Simulation summary

Crystal	Symmetry	Case	Theory	Remark	Result
ScCo	Pm-3m	(110) surface, 13.0 Å film	HSE03	-	maximum local spin moment 1.732 μ_B
CsRb3TeSSe4	Cm, No. 8	-	DFT-HSE06	-	average bond length from Rb to its 7 closest atoms 3.625 Å; average bond length from Cs to its 7 closest atoms 3.663 Å
Sc5Ir4Pd	P4/mmm, No. 123	(110) face, 6.7 Å film	DFT-PBEsol	-	D(E) averaged from about 0.2 eV below to about 0.2 eV above EF 0.580 states/eV per atom
Zr4Ti2Ge3	Amm2, No. 38	-	AM05	doubtful: it includes the strain energy of another functional's geometry	enthalpy of mixing ΔH_mix from the P-62m end members Zr2Ge and Ti2Ge 113.6 meV/atom
Al	P31m, No. 157	substitutional mercury atom (Hg_{Al}) (site 1 of 4), 1 in 54	HSE12s+SOC	-	D(E) averaged from about 0.4 eV below to about 0.4 eV above EF 0.403 states/eV per atom
Nb2IrPd	-	thin film exposing the (110) face, about 8 Å thick, with V for the outermost Nb	DFT-PBEsol	-	mean nearest-neighbor separation 2.588 Å; vertical distance between the top and bottom atoms 5.827 Å; nearest-neighbor distance between a substituted site and the rest of the film 2.466 Å
CaBi2S4	-	neutral bismuth monovacancy (V_{Bi}) in a sheet, 28-atom cell	HISS	doubtful	valence band maximum below the vacuum level 6.8 eV
IrNi	R-3m, No. 166	-	DFT-PBEsol	-	D(E) averaged from about 0.2 eV below to about 0.2 eV above EF 1.534 states/eV per atom; mean carrier speed at the Fermi energy 3.435 10⁵ m/s
Rh2In3	P-3m1, No. 164	(0001) face, 16.4 Å film	DFT-HSE06	-	D(E) averaged from about 0.2 eV below to about 0.2 eV above EF 0.403 states/eV per atom
CoNi2CuAl4	P4mm, No. 99	neutral copper monovacancy (V_{Cu}), 32-atom cell, from the pure elements	DFT-r2SCAN	doubtful	E_form 0.6 eV
SbSeO	C2, No. 5	-	r²SCAN+D3(BJ)	-	V/N 21 Å³ per atom
SrAl2Te4	Cccm, No. 66	neutral aluminum monovacancy (V_{Al}), 28-atom cell	r²SCAN+D3(BJ)	-	calculated HOMO-LUMO energy gap ΔEHL 0.000 eV
Ni6Au2Cu2In5	P3m1, No. 156	substitutional platinum on the nickel site (Pt_{Ni}) (site 2 of 6), 1 in 18	DFT-PBEsol	-	ΔE_sub -0.7 eV
InCuSnS3	Ama2	-	DFT-r2SCAN	-	calculated density 5.208 g/cc; mean nearest-neighbor separation 2.399 Å; unit-cell parameter a 10.41 Å; cell parameter along the b axis 12.27 Å; c-axis lattice parameter 3.925 Å; average bond length from In to its 6 closest atoms 2.679 Å
Cs2Br2ClF3	P3m1, No. 156	-	r²SCAN+D4	doubtful: it includes the strain energy of another functional's geometry	E_f -1.8 eV/atom
MgZr9In2	P4/mmm, No. 123	neutral nitrogen interstitial (N_{i}), 24-atom cell	DFT-PBEsol	-	D(E) averaged from about 0.4 eV below to about 0.4 eV above EF 0.919 states/eV per atom